Calculated properties

Crystal & Case & Theory & Remark & Electromechanical coupling kt² [%] \\
\hline
wurtzite GaN with In on 8.33% of the cation sites & (0001) film at +1% biaxial strain, one quasi-random Ga44In4N48 cell & r²SCAN & not checked against measurements & 2.3 \\